Computed values

With PET-MAD-S 1.6 (machine-learned potential), we obtain for Au5AgSb (space group P4/mmm) a mean atomic volume of 19.8 A^3/atom. With GGA-PBEsol, we obtain for YAl3O6 (space group C2/c) a mean atomic volume of 10.6 A^3/atom. Calculations on the Nb-Mo-Pt compound Nb₅MoPt₂ (space group #115) with r²SCAN yield a mean atomic volume of 17.0 A^3/atom. With r²SCAN, we obtain for the Zr-Au-Ag compound Zr₄AuAg (space group #123) a mean atomic volume of 21.2 A^3/atom. Calculations on the La-Ni-Cu compound LaNiCu₂ (space group #2) with r²SCAN yield a mean atomic volume of 17.0 A^3/atom. With GGA-PBEsol, we obtain for Li4SnPbI8 (space group P-1) a mean atomic volume of 33.2 A^3/atom. Calculations on the Fe-Ir-Mn-Al compound FeIrMnAl (space group #216) with DFT-LDA (remark: doubtful) yield a mean atomic volume of 11.9 A^3/atom. Calculations on cobalt silver palladium antimonide (Co₃AgPd₂Sb₆) (space group #148) with r²SCAN+rVV10 yield a mean atomic volume of 18.7 A^3/atom.